Computed values

crystal; symmetry; case; theory; remark; substitution energy [eV]
YRh4Ge2; #136; substitutional Cu impurity at the Rh site, 1-in-16 replacement; r2SCAN meta-GGA; -; 0.54
Sr3Bi2Se6; #166; substitutional Sn impurity at the Bi site, 1-in-6 replacement; PET-OMat-S+D3(BJ) (machine-learned potential); -; 0.18
TiRhAs; #62; substitutional Mn impurity at the Ti site, 1-in-8 replacement; PET-OMat-S (machine-learned potential); -; 1.76
ReSTe; #216; substitutional W impurity at the Re site, 1-in-16 replacement; DFT-LDA; doubtful: it includes the strain energy of another functional's geometry; -0.74